Calculated properties

Pb2Zn2GeO8 (space group C2/m), lattice fixed to that of Zn2Sn2GeO8 by r²SCAN -> mean electron mass 0.23 m_e
Pb3Mg2S3Se2 (space group R-3m) by LDA (VWN)+SOC -> mean electron mass 0.28 m_e
AcCsSe2 (space group P63/mmc) by SCAN+rVV10 -> mean electron mass 0.54 m_e
Ge2N2O (space group Imm2), +2% biaxial strain in the (100) plane, other dimensions held by LDA -> mean electron mass 0.35 m_e
CuK4RbAs2 (space group R-3m) by r²SCAN -> mean electron mass 0.23 m_e
tetragonal perovskite strontium hafnate, uniaxial [110] strain of +1.5%, laterally clamped by GGA-PBEsol -> mean electron mass 0.62 m_e
ZnN6 (space group C2) by LDA (remark: doubtful) -> mean electron mass 1.43 m_e
In3AlP3As (space group Cm), +1.2% biaxial strain in the (010) plane by GGA-PBEsol -> mean electron mass 0.07 m_e
LiH4PCO3 (space group P21/c), +1.2% uniaxial strain along [010] by HSE06+D3(BJ) (remark: doubtful: the cell may not be fully relaxed) -> mean electron mass 0.63 m_e
BeMgSi2As4 (space group I-4), (001) plane strained biaxially by -1% by HSE -> mean electron mass 0.34 m_e
Cd2PbSeTe2 (space group Cm) by WC -> mean electron mass 0.33 m_e
LiLa2TaO6 (space group P21/c), at 3 GPa by r²SCAN -> mean electron mass 2.07 m_e
MnLaSbO6 (space group P312), P = 9 GPa by GGA-PBEsol -> mean electron mass 1.14 m_e
α-magnesium sesquicarbide by rSCAN -> mean electron mass 0.46 m_e
CdPbSe2 (space group P63mc), uniaxial [11-20] strain of -3% by r²SCAN -> mean electron mass 0.29 m_e
CCl3F3Si (space group C2/m), at 1 GPa by rVV10 -> mean electron mass 1.90 m_e
C4H12F4O2Se2Sn2 (space group P-1), at 1.5 GPa by HSE06+D3(BJ) -> mean electron mass 1.36 m_e
PtSeO4 (space group Cmcm), P = 2.5 GPa by HSE -> mean electron mass 0.47 m_e
Zr3Si5C8 (space group P3m1) by r²SCAN -> mean electron mass 0.87 m_e
BiCa3ClBr2 (space group P4/mmm) by HLE16 -> mean electron mass 0.64 m_e
YCoZn4 (space group F-43m) by GGA-PBEsol -> mean electron mass 0.89 m_e
LuLa2Mg3N3O3 (space group C2/m) by r2SCAN+D3(BJ) -> mean electron mass 0.35 m_e
CdPb5Se3Te3 (space group P3m1), (11-20) plane strained biaxially by -3% by HSE (remark: doubtful) -> mean electron mass 0.19 m_e
ZnCd2SnSe4 (space group P1) by GGA-PBEsol -> mean electron mass 0.42 m_e